First-principles data

[DFT-PBEsol] MgZn4Se4Te (Cm): hole effective mass m_h* harmonically averaged over directions = 0.269 m_0, Voigt–Reuss–Hill shear modulus = 23.94 GPa, modulus of elasticity (Hill average) = 63.07 GPa, Hill-averaged Poisson ratio = 0.317, longitudinal wave speed c_L in a polycrystal = 4.224 km/s
[DFT-PBEsol] La2RhPtP2 (lanthanum rhodium platinum phosphide) (P-6m2), (11-20) facet, 4.1 Å thick: computed bandgap = 0.00 eV
[PET-OMat-S (machine-learned potential)] PdAu9Ag2 (P4/mmm), neutral Au vacancy (site 3 of 4), 24-atom cell, from the pure elements: defect formation enthalpy ΔH_f = 0.58 eV
[HISS] Sc4Sb2PS (P2/m): D(E) averaged from about 0.4 eV below to about 0.4 eV above E_F = 0.256 states/eV per atom
[PBEsol+DMFT] Na2ZnFeF6 (Amm2): largest long-lived d-shell local moment in the paramagnetic state = 3.915 μ_B, maximum equal-time d-shell moment = 3.926 μ_B
[SCAN] In2TeS4 (I4/m): hole effective mass m_h* harmonically averaged over directions = 2.225 m_0
[PBEsol+SOC] Rh2O3(II)-type Al2O3, Mo atom occupying an Al lattice site, Mo doping level: 6.25%: cell spin magnetic moment = 2.995 μ_B, magnitude of the largest atomic orbital magnetic moment = 0.057 μ_B
[MACE-MPA-0 (machine-learned potential)] PrSn2 (Cmmm) (remark: doubtful: it relaxed to a cell whose proportions differ from the given one's by over 8%): mean atomic volume = 28.1 A^3/atom
[hybrid DFT (HSE06)] Pd8Ga2Ge (Immm): D(E) averaged from about 0.4 eV below to about 0.4 eV above E_F = 0.286 states/eV per atom
[hybrid DFT (HSE06)] ScIn3AlN5 (scandium indium aluminum nitride) (Imm2): mean atomic volume = 14.1 A^3/atom
[DSH] Cs4SrSn3Se9 (cesium strontium tin selenide) (R3), neutral O in an interstitial position, calculated in a cell of 34 atoms: computed largest gap near E_F = 3.445 eV, computed HOMO-LUMO gap = 3.445 eV
[hybrid DFT (HSE06)] Ta-Nb-Mn compound Ta3Nb4Mn (P4/mmm) (remark: doubtful: it includes the strain energy of another functional's geometry): enthalpy of formation = 0.18 eV/atom